Calculated properties

| formula | symmetry | method | remark | result |
|---|---|---|---|---|
| monoclinic intermetallic Zr₂CrMn₂Fe | C2/m | DFT (r2SCAN) | doubtful | average nearest-neighbor distance around Mn (CN = 12) 2.787 Å; average nearest-neighbor distance around Fe (CN = 12) 2.787 Å |
| orthorhombic intermetallic Ni₄Mn₃Cu | Fmm2 | DFT (r2SCAN) | - | average nearest-neighbor distance around Mn (CN = 12) 2.589 Å |
| orthorhombic intermetallic Mg₃MnFe₂Pt₆ | Cmmm | DFT (r2SCAN) | not the ground state | average nearest-neighbor distance around Mn (CN = 12) 2.746 Å |